TiH (space group Fm-3m), neutral H interstitial, 54-atom cell, H-rich; PBEsol; defect formation energy: -0.49 eV
Sn4Si3GeO16 (space group #44), neutral O vacancy defect (Vac_O) (site 5 of 8), 24-atom cell, μi = μi(pure element); PBE; defect formation energy: 3.59 eV
Pb6SSe3Te2 (space group #156), neutral S vacancy defect (Vac_S), 48-atom cell, μi = μi(pure element); PBEsol (remark: doubtful); defect formation energy: 2.05 eV
β-V2N (space group P-31m), neutral N vacancy (site 1 of 2), 27-atom cell, N-rich; revPBE (remark: doubtful: it includes the strain energy of another functional's geometry); defect formation energy: 2.99 eV
FeB-type HfSi, neutral Hf vacancy defect (Vac_Hf), supercell of 32 atoms, under silicon-rich conditions; LAK (remark: doubtful: it includes the strain energy of another functional's geometry); defect formation energy: 1.97 eV
SrAl2Si2 (space group #164), neutral Sr-on-Al antisite (Sr_Al), 45-atom cell, μi = μi(pure element); PBE+D4 (remark: doubtful: it includes the strain energy of another functional's geometry); defect formation energy: 1.68 eV
marcasite RuP2, neutral native P interstitial (P_i), supercell of 24 atoms, under ruthenium-rich conditions; vdW-DF2 (remark: doubtful: it includes the strain energy of another functional's geometry); defect formation energy: 7.75 eV
gamma-Si3N4 (space group #227), neutral Si vacancy defect (Vac_Si) (4-fold site), supercell of 28 atoms, under silicon-rich conditions; r²SCAN (remark: doubtful: the cell, or its vacuum, may be too small for this result); defect formation energy: 10.00 eV
CoNi3Si8 (space group #65), neutral Si vacancy defect (Vac_Si) (next to 4 Ni), 24-atom cell, μi = μi(pure element); PBE; defect formation energy: 1.22 eV
W2C (space group Pbcn), neutral C vacancy, 24-atom cell, W-rich; PET-OMAD-S (machine-learned potential); defect formation energy: 0.59 eV
B2 ScRh (space group Pm-3m), neutral Rh vacancy, 32-atom cell, Rh-rich; PBEsol; defect formation energy: 2.44 eV
Mo3GeSi5 (space group Fmm2), neutral Si vacancy (next to 3 Ge, 5 Mo and 2 Si), 27-atom cell, from the pure elements; LDA (remark: doubtful: it includes the strain energy of another functional's geometry); defect formation energy: 2.93 eV
Na4Cl3Br (space group Immm), neutral Br vacancy, under -0.75% of biaxial strain in the (100) plane, 32-atom cell, from the pure elements; MACE-MPA-0 (machine-learned potential); defect formation energy: 3.35 eV
Ag2Cu2Al (space group #107), neutral Cu vacancy defect (Vac_Cu) (8-fold site), 25-atom cell, μi = μi(pure element); PBEsol; defect formation energy: 0.53 eV
Sn3S2Se (space group #164), neutral native Se interstitial (Se_i), 24-atom cell, μi = μi(pure element); PBEsol (remark: doubtful); defect formation energy: 3.00 eV
FePtNi6 (space group #123), neutral Ni-on-Pt antisite (Ni_Pt), 32-atom cell, μi = μi(pure element); PBE; defect formation energy: 0.34 eV
Hf2SSeTe2 (space group #156), neutral S vacancy defect (Vac_S), 24-atom cell, μi = μi(pure element); LDA (remark: doubtful: it includes the strain energy of another functional's geometry); defect formation energy: 4.82 eV
Ge2SiN4 (space group R3m), neutral N vacancy (site 3 of 4), 28-atom cell, from the pure elements; vdW-DF (remark: doubtful: it includes the strain energy of another functional's geometry); defect formation energy: 3.60 eV
Na14Mn2O9 (space group #147), neutral O vacancy defect (Vac_O) (site 2 of 3), 25-atom cell, μi = μi(pure element); PBEsol; defect formation energy: 4.59 eV
w-BN, neutral N vacancy defect (Vac_N), supercell of 36 atoms, under nitrogen-rich conditions; PBEsol; defect formation energy: 7.99 eV
tetragonal BaTiO3 (space group P4mm), neutral O vacancy (2-fold site), 40-atom cell, from the pure elements; MACE-MPA-0 (machine-learned potential); defect formation energy: 4.55 eV
Zn2Ga3AlO8 (space group #166), neutral Al-on-Zn antisite (Al_Zn), 28-atom cell, μi = μi(pure element); SevenNet-0+D3(BJ) (machine-learned potential); defect formation energy: -1.91 eV
ScGeSbTe4 (space group #160), neutral Te vacancy defect (Vac_Te) (next to 3 Sb and 3 Sc), 28-atom cell, μi = μi(pure element); r2SCAN+rVV10; defect formation energy: 2.97 eV
GaAl4P3As2 (space group #8), neutral P-on-As antisite (P_As) (next to 1 Al and 3 Ga), 30-atom cell, μi = μi(pure element); vdW-DF-C09 (remark: doubtful: it includes the strain energy of another functional's geometry); defect formation energy: -0.23 eV